First-principles data

- paramontroseite VO₂, ε_biax = +2% in the (001) plane, all other strains zero: r2SCAN meta-GGA frequency of the lowest Γ-point optical mode (negative values denote imaginary frequencies) -50.34 1/cm
- Sr₂ZnCuAs₂ in P6̄m2: r2SCAN meta-GGA electronic density of states near the Fermi level (within about 0.2 eV) 0.412 states/eV per atom, intraband plasma frequency ωp (isotropic average) 2.700 eV, Drude plasma frequency for light polarized in the basal plane 3.271 eV, Drude plasma frequency for light polarized along c 0.686 eV, orientation-averaged ρλ product 28.57 10⁻¹⁶ Ω m², in-plane ρ0 × λ (⊥ c) 19.52 10⁻¹⁶ Ω m²
- ZrPdAuSn in F4̄3m: HSE12s frequency of the lowest Γ-point optical mode (negative values denote imaginary frequencies) 84.82 1/cm
- ZrSe in P4/nmm, lattice fixed to that of ZrS: HSE06 hybrid DFT (remark: without LO-TO splitting) highest phonon wavenumber at q = 0 (without LO–TO splitting) 257 1/cm